Calculated properties

According to PBEsol, a neutral missing Pt atom (site 1 of 2) in Y<sub>4</sub>RuPt<sub>3</sub> [No. 123] (32-atom cell) has a density of states within about 0.4 eV of the Fermi level of 0.484 states/eV per atom.
According to HSE06, the (111) surface of MnIr3 [Pm-3m] (6.5 Å film) has a theoretical band gap of 0.00 eV.
At the HSE06 level, a neutral missing Ge atom (site 2 of 2) in BaIr<sub>4</sub>Ge<sub>6</sub> [No. 121] (33-atom cell, from the pure elements) (remark: doubtful: it includes the strain energy of another functional's geometry) shows a defect formation energy of 1.17 eV.
According to N12-SX, the (010) surface plane of AgZnGaSe<sub>3</sub> [No. 8] (4.0 Å film) has a theoretical band gap of 2.85 eV.
At the PBEsol level, Bi replacing Sb (site 4 of 4) in Ga<sub>5</sub>AlAs<sub>2</sub>Sb<sub>4</sub> [No. 25] (1 in 8) shows a substitution energy of 0.50 eV.
According to vdW-DF-cx, In replacing W in SrWO<sub>4</sub> [No. 15] (1 in 4) has a net spin moment of the cell of 3 μB and a largest spin moment on one atom of 0.753 μB.
According to r2SCAN+D3(BJ), CuI [P-3m1] has a hole mass (harmonic mean over directions) of 0.729 m_e. In the lab, CuI (γ, F-43m) shows a hole mass of 1.4 m_e.
According to HSE06, Mg3PdAl3Ge2 [P-62m] has an elastic constant C33 of 130.8 GPa, an elastic constant C44 of 43.34 GPa, a Poisson's ratio (Hill average) of 0.266, a longitudinal speed of sound in a polycrystal of 5.801 km/s, a transverse speed of sound in a polycrystal of 3.274 km/s and an elastic Debye temperature of 416.8 K.
According to WC, As replacing O (site 2 of 3) in WPO<sub>5</sub> [No. 15] (1 in 20) (remark: doubtful: it includes the strain energy of another functional's geometry) has a substitution energy of 4.80 eV.
At the HSE06 level, the (100) surface plane of EuNiGe<sub>3</sub> [No. 107] (4.3 Å film) shows a net moment of 1.53 μB/atom.
According to r2SCAN+SOC, Ti<sub>8</sub>Nb [No. 139] has a theoretical band gap of 0.00 eV.
At the LDA level, a neutral Hf-on-Rh antisite in Hf3Rh2Al3 [P-62m] (24-atom cell) shows a density of states within about 0.4 eV of the Fermi level of 0.579 states/eV per atom.
According to PBEsol, the (100) surface plane of Mg<sub>4</sub>PdAl [No. 97] (10.1 Å film) has a work function of 3.59 eV.
According to PBEsol, La replacing Ti in δ′-Ti<sub>2</sub>N [No. 141] (1 in 20) has a density of states within about 0.4 eV of the Fermi level of 0.567 states/eV per atom.
According to WC, FePd5Cu6 [Immm] has a density of states within about 0.4 eV of the Fermi level of 0.644 states/eV per atom, a spin polarisation near the Fermi level of -38.75 % and a largest spin moment on one atom of 3.220 μB.
According to GAM, Au replacing Mg in MgHg<sub>2</sub>Zn<sub>2</sub>Te<sub>5</sub> [No. 119] (1 in 5) (remark: doubtful: it includes the strain energy of another functional's geometry) has a substitution energy of 1.49 eV.
According to r2SCAN, K<sub>2</sub>NaLi<sub>3</sub>Ni<sub>2</sub>O<sub>4</sub> [No. 21] (remark: doubtful: the average over energy may be far from the value at the Fermi level itself, and can even change the other way) has a density of states within about 0.4 eV of the Fermi level of 0.442 states/eV per atom.
According to PBEsol, the (110) surface of NiAl4 [I4/mmm] (7.8 Å film) (remark: doubtful) has a density of states within about 0.2 eV of the Fermi level of 0.570 states/eV per atom.
According to HSE06, a substitutional radium impurity at the rubidium site (5-fold site) in RbSO2H [C2/m] (1 out of 8) has a lattice constant a of 10.28 Å, a lattice constant b of 5.916 Å, a lattice constant c of 12.41 Å and a change in volume per atom of 0.254 %.
At the r2SCAN level, Pt replacing Fe in rhombohedral BiFeO<sub>3</sub> [No. 161] (1 in 8) shows a substitution energy of 3.95 eV.
According to PET-OMAD-S (machine-learned potential), Na<sub>2</sub>LiAu<sub>3</sub>C<sub>6</sub> [No. 155] has a shear modulus (Hill average) of 18.83 GPa, a Young's modulus (Hill average) of 48.36 GPa, a highest zone-centre vibration of the computed cell of 1975 cm⁻¹, an energy of mixing from LiAuC2 and NaAuC2 in the P-6m2 structure of 3.936 meV/atom and a Poisson's ratio (Hill average) of 0.284.
According to HSE06, a sheet of BiSbSeTe2 has a theoretical widest gap near the Fermi level of 1.166 eV and a theoretical gap between filled and empty levels of 1.166 eV.
According to PET-OMat-S (machine-learned potential), Cu substituting for Pd (4-fold site) in Pd3Te4 [I41/amd] (1 in 12) has a substitution energy of 0.68 eV.
At the PBEsol level, Zr substituting for Sc in ScGe2 [C2/c] (1 in 10) shows a density of states within about 0.4 eV of the Fermi level of 0.376 states/eV per atom.
According to HSE06, the (11-20) surface plane of HfZrCSb [No. 164] (6.8 Å film) has a density of states within about 0.2 eV of the Fermi level of 0.336 states/eV per atom.
According to HSE06, a neutral Br-on-Sb antisite defect in La<sub>5</sub>Sb<sub>3</sub>Br [No. 193] (36-atom cell) has a density of states within about 0.4 eV of the Fermi level of 0.567 states/eV per atom.
At the HSE06 level, the (001) surface of Ba2MoO4 [I4/mmm] (20.2 Å film) (remark: doubtful: it includes the strain energy of another functional's geometry) shows a surface energy of 0.44 J/m2.
At the r2SCAN+SOC level, Sb replacing Sn (4-fold site) in Ba<sub>2</sub>Ag<sub>4</sub>Sn<sub>3</sub>Bi [No. 115] (1 in 12) shows a substitution energy of -0.23 eV.
According to HISS, the (001) surface plane of anticotunnite Mg<sub>2</sub>Si (16.0 Å film) has a work function of 3.70 eV.
According to PET-OMAD-S (machine-learned potential), La<sub>3</sub>ScLu<sub>4</sub>S<sub>12</sub> [No. 6] has a bulk modulus of 58 GPa.
According to HLE16, Fr<sub>2</sub>Tl<sub>3</sub>I<sub>5</sub> [No. 12] (remark: doubtful) has a hole mass (harmonic mean over directions) of 2.708 m_e.
At the HSE06 level, the (010) surface plane of Pb<sub>4</sub>SnSe<sub>2</sub>Te<sub>3</sub> [No. 12] (4.4 Å film) shows a theoretical band gap of 1.78 eV.